With r2SCAN, we obtain for HgTlBiSnBr4 (Cm) a calculated electronic band gap of 1.0 eV.

With HSE06, we obtain for Cr₃Ge (#223) a calculated electronic band gap of 0.0 eV. In the lab, it shows a band gap of 0 eV (A15, a metal, no gap).

With HSE06, we obtain for SnSeTe (P-3m1) (on the lattice of TiSeTe) a calculated electronic band gap of 0.0 eV.

Calculations on WC-type NbN (+3.6% shear strain between [11-20] and [0001]) with SOGGA yield a calculated electronic band gap of 0.0 eV. In experiments on unstrained NbN (phase not stated), the band gap is 0 eV (a metal, no gap).

With HSE06, we obtain for C15 LaMg₂ a calculated electronic band gap of 0.0 eV. Experiment gives it a band gap of 0 eV (C15, a metal, no gap).

With PBEsol+SOC, we obtain for tetragonal PtS a calculated electronic band gap of 0.3 eV. Measurements on PtS (P42/mmc) find an optical gap of 0.8 eV (298 K).

Calculations on V₃C₂N (#71) (+1.5% biaxial strain in the (001) plane) with PBEsol yield a calculated electronic band gap of 0.0 eV.

Calculations on Cs3TeO4F (P-43m) with HSEsol+SOC yield a calculated electronic band gap of 5.0 eV.

With HSE06, we obtain for InGa3As4 (Pmm2) (+1% biaxial strain in the (010) plane) a calculated electronic band gap of 0.8 eV. When In0.25Ga0.75As (alloy, F-43m) is measured, the band gap is 1.18 eV (film, strained on GaAs, optical measurement).

Calculations on β-AuSe (C2/m) (+1% uniaxial strain along [001]) with rev-vdW-DF2 yield a calculated electronic band gap of 0.0 eV. As measured, unstrained AuSe (α, C2/m) has a band gap of 0.6 eV (bulk).

Calculations on Ti₃GeN₄O₂ (#1) with DD-PBE0 yield a calculated electronic band gap of 3.9 eV.

Calculations on Al₂B₃N₅ (#44) (at 6 GPa) with HSE06 yield a calculated electronic band gap of 4.5 eV.